DFT results

At the HSE06 level, LiFeBr4 in I-4 shows a cell length a of 6.254 Å, a cell length c of 10.72 Å, a mass per unit volume of 3.028 g/cm^3 and a mean nearest-neighbor separation of 2.387 Å. According to r2SCAN, Cu2HgPbS4 in I-42m has a cell length a of 5.628 Å, a cell length c of 11.21 Å, a mass per unit volume of 6.200 g/cm^3, a mean nearest-neighbor separation of 2.371 Å, a shortest S–X distance (X in the first shell) of 2.299 Å and a longest S bond length in the first coordination shell of 2.605 Å. At the r2SCAN level, NiAuIn in Imma (+1% uniaxial strain along [010]) shows a cell length a of 5.524 Å, a unit cell dimension b of 6.706 Å, a cell length c of 5.946 Å, a mass per unit volume of 11.17 g/cm^3, a mean nearest-neighbor separation of 2.632 Å and a shortest Ni–X distance (X in the first shell) of 2.632 Å. At the r2SCAN level, Pt2PdAl in P4/mbm shows a cell length a of 5.364 Å, a cell length c of 4.113 Å, a mass per unit volume of 14.69 g/cm^3 and a mean nearest-neighbor separation of 2.553 Å. According to r2SCAN, B3 AlAs (+1% biaxial strain parallel to (111)) has a cell length a of 5.705 Å, a mass per unit volume of 3.645 g/cm^3, a mean nearest-neighbor separation of 2.460 Å, a shortest Al–X distance (X in the first shell) of 2.460 Å, a longest Al bond length in the first coordination shell of 2.474 Å and a perpendicular strain ε⊥ along the (111) normal of -0.476 %. In the lab, unstrained AlAs (cubic, F-43m) shows a = 5.661 Å (300 K). In the lab, unstrained AlAs (zincblende, F-43m) shows a density of 3.76 g/cm³. According to r2SCAN, B2NP in I-42d (external pressure of 1.5 GPa) has a cell length a of 4.107 Å, a cell length c of 8.106 Å, a mass per unit volume of 3.236 g/cm^3, a mean nearest-neighbor separation of 1.711 Å, a shortest B–X distance (X in the first shell) of 1.640 Å and a longest B bond length in the first coordination shell of 1.640 Å. At the r2SCAN level, zinc-blende BP in F-43m shows a cell length a of 4.532 Å, a mass per unit volume of 2.982 g/cm^3, a mean nearest-neighbor separation of 1.962 Å, a shortest P–X distance (X in the first shell) of 1.962 Å and a longest P bond length in the first coordination shell of 1.962 Å. In experiments on BP (F-43m), a = 4.54 Å (300 K) and the density is 2.97 g/cm³ (cubic, theoretical density). At the r2SCAN level, NiAs-type BaO shows a cell length a of 3.787 Å, a cell length c of 6.617 Å, a mass per unit volume of 6.197 g/cm^3 and a mean nearest-neighbor separation of 2.742 Å. Experimentally, BaO (rock salt, Fm-3m) has a density of 6.001 g/cm³ (296 K, X-ray density). According to HSE06, Cu2CdSiS2Se2 in Fmm2 (external pressure of 0.5 GPa) has a cell length a of 7.880 Å, a unit cell dimension b of 7.952 Å, a cell length c of 10.66 Å, a mass per unit volume of 4.869 g/cm^3, a mean nearest-neighbor separation of 2.278 Å and a shortest Cd–X distance (X in the first shell) of 2.583 Å. According to HSE06, Al2InGa2As5 in Cm (+1.2% biaxial strain in the (010) plane) has a cell length a of 21.45 Å, a unit cell dimension b of 4.047 Å, a cell length c of 5.835 Å, a mass per unit volume of 4.653 g/cm^3, a mean nearest-neighbor separation of 2.492 Å and a shortest In–X distance (X in the first shell) of 2.610 Å. According to r2SCAN, TaAs2 in P-1 has a cell length a of 3.422 Å, a unit cell dimension b of 4.986 Å, a cell length c of 7.028 Å, a mass per unit volume of 10.12 g/cm^3, a mean nearest-neighbor separation of 2.603 Å and an average distance from As to its 5 nearest neighbors of 2.693 Å. As measured, TaAs2 (NbAs2 type, C2/m) has a density of 10.34 g/cm³ (X-ray density, X-ray diffraction). At the r2SCAN level, ordered ZnSn0.5Ge0.5N2 in I-4 shows a cell length a of 4.647 Å, a cell length c of 9.166 Å, a mass per unit volume of 6.346 g/cm^3, a mean nearest-neighbor separation of 1.938 Å, a shortest Zn–X distance (X in the first shell) of 2.035 Å and a longest Zn bond length in the first coordination shell of 2.058 Å. At the r2SCAN level, Sr2AlAsO6 in Fm-3m (+2% uniaxial strain along [111]) shows a cell length a of 7.580 Å, a mass per unit volume of 5.692 g/cm^3, a mean nearest-neighbor separation of 2.023 Å, a shortest Sr–X distance (X in the first shell) of 2.660 Å, a longest Sr bond length in the first coordination shell of 2.708 Å and an avg. transverse strain εT of -0.279 %. According to r2SCAN, CaO2 in C2/c (+1% uniaxial strain along [010]) has a cell length a of 7.070 Å, a unit cell dimension b of 3.593 Å, a cell length c of 6.670 Å, a mass per unit volume of 3.228 g/cm^3, a mean nearest-neighbor separation of 1.789 Å and a shortest O–X distance (X in the first shell) of 1.490 Å. Experiment gives unstrained CaO2 (I4/mmm) a density of 3.23 g/cm³. According to r2SCAN, Y2Se3 in C2/c has a cell length a of 7.191 Å, a unit cell dimension b of 12.13 Å, a cell length c of 7.051 Å, a mass per unit volume of 4.759 g/cm^3, a mean nearest-neighbor separation of 2.828 Å and a cell angle beta (conventional cell) of 109.7 degrees. Experiment gives Y2Se3 (Fddd) a density of 5.13 g/cm³. According to r2SCAN, GaAl2N3 in P3m1 ([0001] axis strained uniaxially by -1%) has a cell length a of 3.126 Å, a cell length c of 7.570 Å, a mass per unit volume of 4.295 g/cm^3, a mean nearest-neighbor separation of 1.889 Å, a shortest Ga–X distance (X in the first shell) of 1.927 Å and a longest Ga bond length in the first coordination shell of 1.949 Å.